SrIr$_{2}$In$_{9}$ (P6/mmm, No. 191), -2.4% biaxial strain in the (11-20) plane
functional: MACE-MPA-0 (machine-learned potential)
volume: 24.4 Å³ per atom

Ta$_{5}$Ti$_{3}$ (Im$\bar{3}$m, No. 229)
functional: EAM (force field)
remark: without LO-TO splitting
highest zone-center phonon frequency: 243 cm⁻¹

Ni7Ge (P-6m2)
functional: PBEsol
bulk modulus: 221 GPa

C40 VSi$_{2}$ (P6$_{2}$22, No. 180), +2% uniaxial strain along [0001], other dimensions held
functional: r2SCAN
remark: doubtful
energy relative to the unstrained cell: 7.154 meV/atom

Ge$_{6}$Si$_{5}$C$_{3}$ (Cm, No. 8)
functional: r2SCAN
density of states within about 0.4 eV of the Fermi level: 0.051 states/eV per atom

CsCdBiBr6 (P312)
functional: DD-RSH-CAM
computed band gap: 5.61 eV

MgPb3S2SeTe (I4mm)
functional: PET-MAD-S 1.6 (machine-learned potential)
formation energy: -0.76 eV per atom

Sc$_{2}$Ti$_{6}$N (Fm$\bar{3}$m, No. 225), +3% uniaxial strain along [001]
functional: HSE06
computed band gap: 0.00 eV

ZrAuIn (P$\bar{4}$3m, No. 215)
functional: PBEsol
formation energy: -0.25 eV per atom

Mg$_{3}$Cd$_{3}$Se$_{4}$Te$_{2}$ (P3m1, No. 156)
functional: PBEsol
remark: without LO-TO splitting
highest zone-center phonon frequency: 314 cm⁻¹

HgAlSbS (R3m, No. 160)
functional: PET-OMat-S (machine-learned potential)
formation energy: -0.26 eV per atom

KBe$_{4}$As$_{3}$ (P4/mmm, No. 123)
functional: HSE06
computed band gap: 1.02 eV

Ca$_{4}$Au$_{4}$Si$_{3}$Ge (R3, No. 146)
functional: HSE12s
computed band gap: 0.00 eV

Ba$_{2}$ScFeO$_{6}$ (Fm$\bar{3}$m, No. 225)
functional: PBEsol
volume: 12.5 Å³ per atom

Ag2AlCl6Na (R3, no. 146), (10-10)-plane biaxial strain: +2.4%
functional: ωB97X
computed band gap: 9.17 eV

In$_{2}$Al$_{3}$AsP$_{4}$ (R3m, No. 160), -1.6% biaxial strain in the (0001) plane
functional: PBEsol
hole mass (harmonic mean over directions): 0.256 m_e
energy relative to the unstrained cell: 5.873 meV/atom
mean in-plane stress, positive in tension: -2.630 GPa